Computed values

formula	space group	system	functional	remark	result
amorphous ternary oxide containing indium and gallium in a mole ratio of 2 to 1	-	O atom (bonded to 2 In and 2 Ga; 2.17 Å from the defect) at an O vacancy (charge +2; the missing O was bonded to 1 In and 2 Ga; nearest metals Ga at 2.1 Å, Ga at 2.2 Å, In at 2.3 Å, Ga at 3.2 Å and In at 3.5 Å)	r²SCAN	not checked against measurements; a learned potential made the glass; without the cell's charged background, about 0.2 eV higher per unit of positive charge; with the core hole its sign may differ	initial-state oxygen 1s core-electron binding energy minus its mean value in the film without defects 1.00 eV; initial-state ΔBE(O 1s) vs. the same atom without the defect 0.92 eV
elementary step Ru(CH₂CHCHCH₂)(CO)₃* + * → Ru(CH₂CHCHCH₂)(CO)₂* + CO* on Ru(0001)	-	-	optB88-vdW//rev-vdW-DF2	the same calculation in rev-vdW-DF2 missed its lab check; a ligand is bound by another atom than usual	activation barrier relative to the adsorbed reactant 0.70 eV
pristine Re(0001)	-	ordered monolayer of the thiol C6H6S (R-SH → RS* + ½ H2, R = phenyl), 2-molecule cell, 5.08 molecules/nm²	r2SCAN+rVV10 on rev-vdW-DF2 geometries	this kind of calculation missed its lab check; such changes were mostly too negative	change in work function after coating (Δφ) -2.13 eV
cleavage of the Si-N bond in Si(NH₂)F₂-NHSiH₃ (Si3N4 cluster model) by aqueous F⁻ in the presence of NH₄⁺	-	3 more waters included explicitly, 1 mol dm⁻³ etchant with its components already associated, proceeds associatively	LC-ωPBE-D3(BJ)/SMD//B3LYP-D4	this method missed its lab check	complexation free energy at 25 °C (reactant complex minus separated reactants) 25.6 kJ/mol; G(first intermediate, adduct) − G(separated reactants) at 25 °C -2.6 kJ/mol; G(TS2) − G(separated reactants) for H transfer at 25 °C 7.6 kJ/mol; G_rel of intermediate 2 (adduct, 25 °C, reference: reactants at infinite separation) -10.6 kJ/mol; ΔG‡ of TS3 for Si–O formation with H transfer at 25 °C, measured from the separated reactants 20.5 kJ/mol; Gibbs energy of the third reaction intermediate (adduct) minus the summed Gibbs energies of the individual reactants at 25 °C -25.6 kJ/mol
reaction Ir(Cp)* + H* → Ir* + CpH* on Ir(100)	-	-	harmonic transition-state theory on RPBE//rev-vdW-DF2	only an estimate, as no saddle converged	log10 of the forward rate constant in s⁻¹ at 200 °C, per site at unit coverages -14.8; log10 of the forward rate constant in s⁻¹ at 300 °C, per site at unit coverages -10.1; log10 of the forward rate constant in s⁻¹ at 400 °C, per site at unit coverages -6.7; log10 of the site-normalized backward rate constant in s⁻¹ at unit coverages, 300 °C 1.3
InP (indium phosphide)	F4̄3m, cubic	P-site Sb in the core of the 30° P-core Shockley partial, Burgers vector 1/6⟨112⟩, line along ⟨110⟩, glide plane (111), core structure: glide set, with its core atoms paired along the line, one defect per 16.7 Å of line	r²SCAN	this method missed its lab check in Si	defect–dislocation binding energy at E_F = E_V + 0.49 eV, positive for attraction 0.27 eV; defect–dislocation binding energy at E_F = E_V + 0.99 eV, positive for attraction 0.30 eV
Ni2Si	Pnma	Nb migration by the vacancy mechanism, on Ni's site, paired with a vacancy of Ni, axes b < a < c	optB86b-vdW on r2SCAN geometries	not checked against measurements; activation energies built on it missed their lab check	E_m along [010] 1.75 eV; E_m (3D), upper bound 2.06 eV; highest saddle-point energy for solute jumps, relative to the most stable solute–vacancy pair 1.29 eV
a-HfAl₂O₅	-	one Kr atom, at one cell's bottleneck, in a ring of 4 Al, 2 Hf and 6 O atoms, centred 1.54 Å from the nearest atom of the undisturbed glass, closest contact Kr to O 2.54 Å	transition-state theory on r2SCAN+rVV10	not checked against measurements; a learned potential made the glass; bonds of the glass change; a lower path may be missing; uncertain by an order of magnitude or more; a real film may be far more permeable	decimal logarithm of the permeability P (mol m⁻¹ s⁻¹ Pa⁻¹) of that simulation cell in the dilute-gas limit at 25 °C -111.7; decimal logarithm of the permeability P (mol m⁻¹ s⁻¹ Pa⁻¹) of that simulation cell in the dilute-gas limit at 200 °C -75.8; decimal logarithm of the permeability P (mol m⁻¹ s⁻¹ Pa⁻¹) of that simulation cell in the dilute-gas limit at 400 °C -57.6